r²SCAN+U gives BaSrNi4V4O16 (No. 120) a total magnetic moment per atom of 0.0 μB/atom.
GGA-PBEsol predicts that Sn2BiTe (No. 166) has a total magnetic moment per atom of 0.0 μB/atom.